Calculated properties

crystal & space group & case & theory & remark & result \\
\hline
CH3CH2O(ads) on Ir(111) with an initial acetylacetonate coverage of 3.1 per nm² & - & 1.61 nm² cell, acac: acetylacetonate & rev-vdW-DF2 & the layer has a lower arrangement that the search missed; the search may have missed a lower arrangement of the layer & net atoms-in-molecules (AIM) charge of the adsorbate -0.42 e; adsorption-induced work function change -0.01 eV; largest harmonic frequency of the adsorbed species 3023 1/cm \\
orthorhombic NiSi (nickel monosilicide) & Pnma, #62 & Bi substituting for Si & optB86b-vdW on r²SCAN geometries & not checked against measurements & defect formation energy of dissolved Bi, chemical potentials fixed by bulk Bi and bulk Si 2.72 eV \\
a shorted capacitor of polar (Pca21) HfO2 (001) between Mo(110) electrodes & - & 8 cation planes thick, bcc Mo strained to fit the film, abrupt single-domain model, polarization counted from cubic fluorite, with 1/2 H added for each outermost cation at its top interface, polarized toward the top interface & RPBE on r²SCAN+rVV10 geometries & not checked against measurements & internal electric field along the film normal (positive along the polarization) 1.8 MV/cm \\
sinoite (disilicon dinitride oxide) & - & Ge substituting for Si, M_tot = 0 μ_B at q = 0, M_tot = 1 μ_B at q = -1 & DD-r²SCAN & one charge is never the lowest (negative U) & (-1/0) charge transition level above the VBM 6.99 eV; (-1/0) charge transition level below the CBM 1.05 eV \\
MeCpH adsorbed on Si-terminated ZrSi2(021) (axes c < a < b) & - & MeCpH: 1-methylcyclopentadiene & rev-vdW-DF2 & this method missed its lab check & Ead (negative = bound) -1.50 eV; reaction energy of formation from gaseous CH4 and gaseous H2 4.97 eV \\
Ru (ruthenium) & P63/mmc, #194 & ordered alloy formed by replacing 1 out of every 16 Ru atoms with In, Ru15In (P-6m2), uncharged cell, stretched in the [0001] direction with all other strains free to relax & RPBE & - & Cauchy stress at 15% tensile strain 26.7 GPa; Cauchy stress at 17.5% tensile strain 25.6 GPa \\
an extra Be atom in amorphous Ni50Ta50 & - & relaxed from the largest voids, mean over sites & r2SCAN & this method missed its lab check; a learned potential made the glass; single hops understate the barrier to diffusion & single-hop diffusion barrier, easiest hop 1.27 eV \\
the reaction Sc(Me-amd)3(g) + SiHCl3(g) → ScSi(s) + 4 C2H2(g) + 4 HCN(g) + 13/2 H2(g) + N2(g) + 3 HCl(g) & - & Me-amd: N,N'-dimethylacetamidinate & rev-vdW-DF2 & this method missed its lab check, putting depositions too far uphill & electronic reaction energy ΔEr 23.08 eV; free energy of reaction, ΔGr, at 200 °C and a partial pressure of 1 bar for each gas 9.65 eV; free energy of reaction, ΔGr, at 300 °C and a partial pressure of 1 bar for each gas 7.34 eV; free energy of reaction, ΔGr, at 400 °C and a partial pressure of 1 bar for each gas 5.01 eV \\
corundum (alumina) & - & Zn substituting for Al next to C substituting for Al, charge +2, spin 1, about C1 symmetry, nucleus: O with 3 Al at 1.79 to 1.88 Å, 2.51 Å from the atom with the most spin & DD-PBE0 on HSE06 geometries & - & isotropic hyperfine parameter a for ¹⁷O -8.42 MHz; anisotropic ¹⁷O hyperfine coupling constant b (A∥ = a + 2b) -4.39 MHz; ¹⁷O quadrupole coupling constant 3.80 MHz; Voronoi spin population of the atom 0.054 electrons \\
hydrogenated amorphous silicon, with 10% H (modelled as H12Si108) & - & reaction Si-H + CH3OH → Si-OCH3 + H2 of one molecule with one Si-H bond, at one 1.49 Å bond picked as typical, with the attacked Si bonded to 1 H and 3 Si, and the leaving H to 1 Si & transition-state theory on r²SCAN+rVV10 & not checked against measurements; a learned potential made the glass; may be several orders of magnitude too high; no tunnelling or back reaction & lg k at 25 °C (rate constant k in s⁻¹, reactant molecule already beside the bond) -24.1 \\
tetragonal lead titanate & P4mm, #99 & Ag substituting for Pb & r²SCAN with HSE06 band edges & this method missed its lab check & max. stable charge state q 1 e; lowest stable net charge -1 e \\
H3PO4-induced splitting of Si(OSiH3)(OH)2-OSiH3 (SiO2 model cluster) at its Si–O bond with H3O⁺ as co-reactant under aqueous conditions & - & 3 more waters included explicitly, 1 mol dm⁻³ etchant with its components already associated, proceeds associatively & ωB97M-V/SMD//B3LYP-D4 & this method missed its lab check & ΔE‡_elec(gas) contribution to ΔG‡ (25 °C) -0.8 kJ/mol; solvation contribution to the Gibbs free energy of activation (implicit solvent, 25 °C) -14.4 kJ/mol; zero-point energy contribution to the Gibbs free energy of activation at 25 °C 18.3 kJ/mol; thermal enthalpy component of the free energy barrier at 25 °C -8.1 kJ/mol \\
β-Si3N4(0001) surface with 6.0 OH groups and 6.0 NH groups per nm² & - & etch step (*N)2(*NH)Si(OH) + HF(g) + HF(g) → (*N)(*NH)SiF(OH) + *NH + HF(g) (HF breaking the Si-N back bond (to *N), with a second HF as the proton's relay), 1.50 nm² slab model & RPBE//r²SCAN+rVV10 & not checked against measurements; a better way to the gas may need less; the surface is metastable, as it has a lower form & desorption energy of the gas-phase product 0.28 eV \\
otherwise bare Ge(001)-(2×1) & - & reaction NH* → N* + H* (decomposition of an adsorbed fragment; the group's H moves to a surface Ge atom that is bonded to its site) bridging neighbouring atoms of two dimers in one row (Ge and Ge), lateral cell area of 2.56 nm² & r²SCAN+rVV10 & the surface rearranged as it relaxed & H-Ge bond length of the newly formed bond in the product 1.54 Å \\
a-InGaZnO4 (6.9 OH/nm²) & - & O atom (in C6H19N3OTa; bonded to H and Ta) of the adsorbed product of the step O-Ta(NMe2)4* + H2O → O-Ta(NMe2)3(OH)* + HNMe2 (earlier: Ta(NMe2)5 binds at O-H and loses NMe2 as HNMe2), adsorbate coverage of 0.86 per nm² & r²SCAN ΔSCF on r²SCAN+rVV10 geometries & not checked against measurements; one small patch, and a learned potential made the glass; the surface is metastable, as it has a lower form; the product may have lower forms & O 1s XPS peak shift in binding energy, referenced to O with 2 bonded H neighbours in H2O vapour -3.64 eV; O 1s XPS shift due to initial-state effects, relative to O with 2 bonded H neighbors in H2O vapor -0.46 eV; final-state contribution to the O 1s core-level shift relative to O bonded to 2 H in gas-phase H2O -3.18 eV \\
gaseous GeCl2(thf) & - & name: dichloro(tetrahydrofuran)germanium & binary-encounter-Bethe (BEB) theory on G0W0 levels//ωB97X-D3(BJ) & this method missed its lab check & σ_max (total electron-impact ionization) 23.2 Å² \\